DFT results

[MS0] tetragonal SrMg2Ir4Si4 (I-42m, No. 121), at p = 7.5 GPa: D(E) averaged from about 0.4 eV below to about 0.4 eV above E_F = 0.374 states/eV per atom